DFT results

Compound, Space group, System, Functional, Remark, Result
Zr3C, R-3c, -, SG4, -, electronic density of states near the Fermi level (within about 0.2 eV) 0.874 states/eV per atom
ordered GaSb0.25P0.75, "P-43m, cubic", -, GW (G₀W₀@r2SCAN), -, calculated bandgap 1.16 eV
calcium fluorotitanate, "Fm-3m, cubic", -, hybrid DFT (HSE06), -, calculated minimum direct band gap 7.048 eV
Bi2ZrO5, "Cmc21, orthorhombic", -, r2SCAN+D3(BJ), doubtful: it includes the strain energy of another functional's geometry, ΔEf -2.11 eV per atom
CsMgP, P4/nmm, -, PET-OMat-S+D3(BJ) (machine-learned potential), -, "mean phonon thermal conductivity κph at a temperature of 300 K 3.379 W/m·K; in-plane (⊥ c) lattice thermal conductivity at 300 K 4.383 W/m·K; lattice thermal conductivity parallel to c (300 K) 1.371 W/m·K; mean phonon thermal conductivity κph at 300 K, excluding phonon-isotope scattering 3.413 W/m·K"
Sr2AuO2Br, "R-3m, rhombohedral", -, BLYP, -, calculated bandgap 2.84 eV
CdPb2Se3, P-3m1, -, DFT-PBEsol, -, volume per atom 26.2 Å³ per atom
Sn2Si7C, "R3m, rhombohedral", -0.75% equibiaxial strain in (0001), MACE-MPA-0 (machine-learned potential), -, volume per atom 20.8 Å³ per atom
PdPtS4, "P2/m, monoclinic", -, SCAN+rVV10, -, ΔH_mix relative to PdS2 (P-3m1) and PtS2 (P-3m1) 0.661 meV per atom
ordered WS1.5Te0.5, "P3m1, trigonal", -2% uniaxial strain parallel to [11-20], rVV10, -, calculated minimum direct band gap 0.988 eV
ZrTiS4, P-3m1, -2.25% biaxial strain in the (0001) plane, rev-vdW-DF2, -, volume per atom 20.0 Å³ per atom
ordered Mg0.25Zn0.75O, "I-42m, tetragonal", +1% uniaxial strain parallel to [100], PET-OMat-S+D3(BJ) (machine-learned potential), -, "energy difference ΔE with respect to the unstrained lattice 0.256 meV per atom; σ (uniaxial, tension positive) 0.652 GPa"